Calculated properties

Crystal, Symmetry, Theory, Plasma frequency [eV], Rms Fermi velocity [×10⁵ m/s], Resistivity times mean free path [×10⁻¹⁶ Ω m²], Lowest plasma frequency [eV], Highest plasma frequency [eV], Resistivity times mean free path along best axis [×10⁻¹⁶ Ω m²]
Ru2Cs3OCl10, I4/mmm, r2SCAN+rVV10, 0.59, 0.83, 120, 0.03, 0.73, 80.0
AuPd3Sr3, C2/m, r2SCAN meta-GGA, 2.65, 4.86, 36.8, 2.21, 3.28, 26.5
Sc2CO, R-3m, r2SCAN meta-GGA, 0.48, 2.34, 558, 0.43, 0.50, 523
SnLa2Se, I4_1/amd, r2SCAN+rVV10, 1.55, 3.67, 79.1, 1.54, 1.57, 73.3
Ga2Pt4U3, C2/m, r2SCAN meta-GGA, 2.07, 2.21, 29.2, 1.39, 2.92, 16.5
Rh4Sr3Ge4, Immm, r2SCAN meta-GGA, 3.09, 4.37, 25.5, 1.91, 4.11, 15.1
Fe9W2Zr, R-3m, r2SCAN meta-GGA, 2.76, 2.65, 18.4, 2.66, 2.80, 17.5
Zn4CuRh, Cmcm, r2SCAN meta-GGA, 5.57, 6.66, 11.1, 5.11, 6.10, 9.37
In2ZnLa2, C2/m, r2SCAN meta-GGA, 2.14, 3.19, 37.6, 1.94, 2.29, 34.5
CuPt2Ir, Cmmm, r2SCAN meta-GGA, 7.41, 6.58, 6.24, 6.83, 8.25, 5.29
CrMoP2, Imm2, r2SCAN meta-GGA, 2.55, 2.90, 25.0, 0.79, 3.68, 14.4
PtYCa2Sr, P4/mmm, r2SCAN meta-GGA, 2.58, 4.06, 32.1, 2.32, 3.03, 22.4
AlVGe, P4/nmm, r2SCAN meta-GGA, 2.77, 2.88, 19.7, 1.80, 3.15, 15.5
RuLaAs2, I4/mmm, r2SCAN meta-GGA, 3.81, 6.07, 24.7, 1.44, 4.55, 18.0
SnTl3Li4, I4/mmm, r2SCAN meta-GGA, 6.85, 12.0, 13.1, 5.99, 8.30, 9.28
Zn3Ni4Zr, Pmma, r2SCAN meta-GGA, 3.34, 4.05, 19.5, 2.04, 3.84, 15.3